DFT results

Compound, Space group, Theory, Remark, Ionic part of the EO coefficient r32 [pm/V], Ionic part of the EO coefficient r22 [pm/V], Ionic part of the EO coefficient r43 [pm/V], Ionic part of the EO coefficient r41 [pm/V], Ionic part of the EO coefficient r61 [pm/V], Ionic part of the EO coefficient r52 [pm/V]
CaTeO3, P21, DFT (r2SCAN), signs depend on the cell's orientation, -1.67, -1.14, -0.91, 0.66, -0.68, 0.25